Calculated properties

With r2SCAN+D3(BJ), we obtain for a sheet of CaPS3 (R-3) (1 layer) a formation energy of -1.22 eV/atom.